Calculated properties

When ScInCr2O8 (P-3m1) is calculated with DFT-HSE06 (remark: doubtful: two programs disagree under PBEsol), the formation enthalpy is -1.9 eV per atom. When a (110)-oriented surface of Au<sub>2</sub>CuSn<sub>4</sub> intermetallic (No. 12) (7.7 Å thin film) is calculated with DFT-PBEsol, the E<sub>vac</sub> − E<sub>F</sub> is 4.3 eV. We ran MACE-MPA-0 (machine-learned potential) on Ba2CaAg2S4 (C2/m) and found that its incompressibility is 45 GPa. When Cs<sub>2</sub>CdAsH (010) (No. 11) (4.5 Å thin film) is calculated with DFT-HSE06, the VBM depth below vacuum is 3.1 eV. We ran PBEsol+DMFT on Nb substituting for Hf in HfCr2Al5 (C2/m) (1 in 4) and found that its largest persistent d-electron local moment in the paramagnet is 3.042 μ_B and its maximum short-time (τ = 0) d-shell moment is 3.404 μ_B. We ran RS-DDH on the strontium indium iodide SrIn<sub>2</sub>I<sub>4</sub> (No. 12) and found that its calculated max. energy gap near E<sub>F</sub> is 3.270 eV and its calculated gap between the highest occupied and lowest unoccupied levels is 3.270 eV. We ran DFT-r2SCAN on the point defect H<sub>i</sub><sup>0</sup> in HfNiAl<sub>5</sub> intermetallic (No. 123) (supercell size: 28 atoms) and found that its density of electronic states g(E) within roughly 0.4 eV on either side of the Fermi level is 0.305 states/eV per atom. We ran optPBE-vdW on the point defect Zr<sub>Hf</sub> in HfPtNiZn intermetallic (No. 119) (1/8 substitution) and found that its density of electronic states g(E) within roughly 0.4 eV on either side of the Fermi level is 0.515 states/eV per atom. When Fe<sub>2</sub>Pt intermetallic (No. 227) is calculated with PBEsol+DMFT, the largest persistent d-electron local moment in the paramagnet is 2.161 μ_B and the maximum short-time (τ = 0) d-shell moment is 2.554 μ_B. We ran HSEsol on a (010)-oriented surface of magnesium silver indium sulfide Mg<sub>2</sub>AgInS<sub>4</sub> (No. 8) (8.1 Å thin film) and found that its electron affinity χ is 3.9 eV. We ran MVS on a (100) film of Au3Sn4 (about 8 Å thick (on the ordered crystal's own axes), with Bi for the outermost Sn) and found that its E<sub>vac</sub> − E<sub>F</sub> is 4.2 eV. When a (100)-oriented surface of magnesium manganese germanide MgMnGe (No. 129) (9.6 Å thin film) is calculated with DFT (LDA), the density of electronic states g(E) within roughly 0.2 eV on either side of the Fermi level is 0.721 states/eV per atom, the electron spin polarization in an energy window around E<sub>F</sub> is -7.88 % and the largest atomic spin magnetic moment is 2.471 μ_B.